1. tetragonal Co4Rh [I4/m]: vdW-DF2 volume 13 Å³/atom
2. tetragonal MnAuZn6 [P4/mmm], collinear AFM, moments changing sign from one (110) plane to the next: PBEsol computed band gap 0.0 eV